* AlF3 (space group Pm-3m), neutral F self-interstitial (F_i), 32-atom simulation cell: BLYP net spin magnetization integrated over the cell 1 μB, maximum local spin moment 0.791 μB
* SnGe3Si2N8 (space group Pm), neutral Ge vacancy (V_Ge) (site 3 of 3), 28-atom simulation cell: PBEsol net spin magnetization integrated over the cell 4 μB, maximum local spin moment 0.672 μB
* ZrO2 (space group Ccce), F substitutional on O (F_O), -3.6% biaxial strain in the (110) plane, 1/16 doping: PBE (remark: doubtful: the moment doesn't fit the electron count, so bands are partly filled on this k-mesh) net spin magnetization integrated over the cell 0.540 μB, maximum local spin moment 0.068 μB
* MgCdTe2 (space group P3m1), Bi substituting for Mg, 1 in 9: HSEsol (remark: doubtful) net spin magnetization integrated over the cell 0.999 μB